DFT-PBEsol predicts that a (100) slab of ScGe2 (space group Cmcm) (3.9 Å thin film) has a surface energy of 1.49 J/m2.

hybrid DFT (HSE06) predicts that a (100) slab of ScGeSe (space group P4/nmm) (7.3 Å thin film) (remark: doubtful: it includes the strain energy of another functional's geometry) has a surface energy of 0.76 J/m2.

r2SCAN+rVV10 predicts that a (110) slab of Sc2MoMn (space group P4mm) (6.4 Å thin film) has a surface energy of 1.77 J/m2.

hybrid DFT (HSE06) gives the (110) surface of Zr2VN2 (space group C2/m) (8.2 Å film) (remark: doubtful: it includes the strain energy of another functional's geometry) a surface energy of 2.72 J/m2.

r2SCAN+D3(BJ)-ATM+SOC predicts that a (010) slab of Ti5TaN6 (space group C2/m) (4.5 Å thin film) (remark: doubtful: it includes the strain energy of another functional's geometry) has a surface energy of 3.17 J/m2.

PET-MAD-S 1.6 (machine-learned potential) predicts that a (001) slab of ZrIr2Si (space group Cmcm) (10.3 Å thin film) has a surface energy of 2.98 J/m2.

DFT (LDA) gives a (11-20) slab of Cd5STe4 (space group R3m) (4.5 Å thin film) (remark: doubtful: it includes the strain energy of another functional's geometry) a surface energy of 0.29 J/m2.

PET-OMat-S (machine-learned potential) gives a (110) slab of RuCuAl3 (space group I4mm) (6.6 Å thin film) a surface energy of 1.25 J/m2.

r2SCAN+rVV10+SOC predicts that a (10-10) slab of Ti6ZnTe2 (space group P-62m) (18.3 Å thin film) (remark: doubtful: it includes the strain energy of another functional's geometry) has a surface energy of 1.60 J/m2.

SevenNet-0 (machine-learned potential) predicts that the (010) surface of Hg2Zn2S3Se (space group Cm) (8.0 Å film) has a surface energy of 0.20 J/m2.

HSEsol predicts that a (001) slab of MoNiP (space group Pnma) (10.4 Å thin film) (remark: doubtful: it includes the strain energy of another functional's geometry) has a surface energy of 2.36 J/m2.

mBEEF gives the (100) surface of In2AsSb (space group P4/nmm) (5.7 Å film) (remark: doubtful: it includes the strain energy of another functional's geometry) a surface energy of 0.23 J/m2.